{"formula": "amorphous Hf72La17Ti11 oxide", "xc": "r2SCAN+rVV10", "remark": "a learned potential made the glass", "mass per unit volume [g cm⁻³]": 8.275, "elastic modulus [GPa]": 126.620, "average coordination number of the cations": 6.383, "average distance between bonded atoms [Å]": 2.170, "energy of formation [eV atom⁻¹]": -3.707}
{"formula": "amorphous Si83Y12La5 oxynitride with 28% N", "xc": "a learned potential", "density (d) [g cm⁻³]": 3.087, "atomic number density ρ0 [atoms/nm³]": 74.484, "average coordination number of the cations": 4.399}
{"formula": "a-Ge0.07Te0.74Se0.19", "xc": "r2SCAN+rVV10", "remark": "a learned potential made the glass", "mass per unit volume [g cm⁻³]": 5.402, "elastic modulus [GPa]": 18.285, "average CN": 2.310, "average distance between bonded atoms [Å]": 2.707, "energy of formation [eV atom⁻¹]": 0.069}
{"formula": "a-In0.71Zn0.29Ox", "xc": "r2SCAN+rVV10", "remark": "a learned potential made the glass", "volumetric mass density [g cm⁻³]": 6.62}
{"formula": "amorphous Ge23Sn14Si6Te57", "xc": "r2SCAN+rVV10", "remark": "a learned potential made the glass", "mass per unit volume [g cm⁻³]": 5.486, "elastic modulus [GPa]": 24.977, "average CN": 2.916, "average distance between bonded atoms [Å]": 2.779, "energy of formation [eV atom⁻¹]": -0.023}
{"formula": "Ti-B amorphous alloy (30 at.% B, balance Ti)", "xc": "r²SCAN", "remark": "a learned potential made the glass", "mass per unit volume [g cm⁻³]": 4.477, "average CN": 11.583, "average distance between bonded atoms [Å]": 2.659, "energy of formation [eV atom⁻¹]": -0.277}
{"formula": "a-Si0.16Sb0.1Te0.57Se0.17", "xc": "r2SCAN+rVV10", "remark": "a learned potential made the glass", "mass per unit volume [g cm⁻³]": 4.857, "elastic modulus [GPa]": 16.178, "average CN": 2.507, "average distance between bonded atoms [Å]": 2.620, "energy of formation [eV atom⁻¹]": -0.059}
{"formula": "a-Sb0.19Te0.65S0.16", "xc": "r2SCAN+rVV10", "remark": "a learned potential made the glass", "mass per unit volume [g cm⁻³]": 5.434, "elastic modulus [GPa]": 19.953, "average CN": 2.374, "average distance between bonded atoms [Å]": 2.760, "energy of formation [eV atom⁻¹]": 0.012}
{"formula": "a-Ge0.37Te0.17Se0.46", "xc": "r2SCAN+rVV10", "remark": "a learned potential made the glass", "mass per unit volume [g cm⁻³]": 4.674, "elastic modulus [GPa]": 21.522, "average CN": 2.720, "average distance between bonded atoms [Å]": 2.464, "energy of formation [eV atom⁻¹]": -0.122}
{"formula": "amorphous In58Ge23Mg19 oxide", "xc": "r2SCAN+rVV10", "remark": "a learned potential made the glass", "volumetric mass density [g cm⁻³]": 5.76}
{"formula": "a-As0.26Sb0.4Se0.34", "xc": "r2SCAN+rVV10", "remark": "a learned potential made the glass", "volumetric mass density [g cm⁻³]": 5.45}
{"formula": "Zr0.66Mo0.34 amorphous alloy", "xc": "r²SCAN", "remark": "a learned potential made the glass", "mass per unit volume [g cm⁻³]": 7.476, "average CN": 12.596, "average distance between bonded atoms [Å]": 3.105, "energy of formation [eV atom⁻¹]": 0.141}
{"formula": "a-Ge0.46Te0.54O2", "xc": "r2SCAN+rVV10", "remark": "a learned potential made the glass", "volumetric mass density [g cm⁻³]": 4.97}
{"formula": "W0.71Mg0.29 amorphous alloy", "xc": "r²SCAN", "remark": "a learned potential made the glass", "mass per unit volume [g cm⁻³]": 12.918, "average CN": 12.5, "average distance between bonded atoms [Å]": 2.929, "energy of formation [eV atom⁻¹]": 0.482}
{"formula": "amorphous Sn61Al21Mg18 oxide", "xc": "r2SCAN+rVV10", "remark": "a learned potential made the glass", "mass per unit volume [g cm⁻³]": 5.599, "elastic modulus [GPa]": 139.985, "average coordination number of the cations": 5.471, "average distance between bonded atoms [Å]": 2.017, "energy of formation [eV atom⁻¹]": -2.186}
{"formula": "a-Hf0.68Zr0.19Ti0.07Sr0.06O1.94", "xc": "r2SCAN+rVV10", "remark": "a learned potential made the glass", "mass per unit volume [g cm⁻³]": 8.153, "elastic modulus [GPa]": 137.619, "average coordination number of the cations": 6.473, "average distance between bonded atoms [Å]": 2.141, "energy of formation [eV atom⁻¹]": -3.676}